DFT results

AlH3Cl adsorbed on Al/Cu-terminated η2-CuAl(001) (axes b < c < a)
functional: rev-vdW-DF2
minimum adsorbate–surface Al–Cu distance: 2.62 Å
shortest aluminum-aluminum bond from adsorbate to surface: 2.70 Å
minimum adsorbate–surface H–Al distance: 1.69 Å
d(Al–Cl) in the adsorbate: 2.13 Å
length of the longest Al-H bond within the adsorbed species: 1.83 Å